Simulation summary

| Compound | System | Method | Remark | Fermi-referenced Rh 3d5/2 XPS binding energy calibrated to a single measured peak [eV] | Rh 3d5/2 CLS relative to the substrate component [eV] |
|---|---|---|---|---|---|
| bare Rh(111) | surface Rh atom (bonded to 9 Rh, and to 2 C of the adsorbate; 0.2 Å above the adsorbate-free surface's top heavy atom) beside intact adsorbed acetylacetone (enol), coverage 1.01 per nm² | PBEsol ΔSCF on r2SCAN+rVV10 geometries | its lab check passed, but had no case like this | 307.16 | -0.06 |